First-principles data

crystal  case  theory  remark  result
wurtzite ZnO(0001) surface hydroxylated with 5.6 OH/nm² at bridging sites  reaction [C6H5N]H* + Hf(NMe2)4 → [C6H5N]Hf(NMe2)3* + HNMe2 (Hf(NMe2)4 = tetrakis(dimethylamido)hafnium) at a full inhibitor layer of aniline (bound by aniline + OH* → C6H6N* + H2O; 4.9 per nm²), A = 1.44 nm² per cell  optB88-vdW//r2SCAN+rVV10  not checked against measurements; from a constrained structure, not a true saddle; the polar slab has an unscreened field  transition-state energy referenced to the reactants at infinite separation 6.88 eV; activation barrier relative to the adsorbed state 7.75 eV
bare W(110)  trimethylaluminium adsorbed on a full inhibitor layer of butanethiol (bound by BuSH → C4H9S* + ½ H2; 6.1 per nm²), less one molecule per cell,, 1.48 nm² cell  r2SCAN+rVV10  not checked against measurements; the reference layer relaxed to a lower form  energy of molecular adsorption, with negative values meaning bound -0.43 eV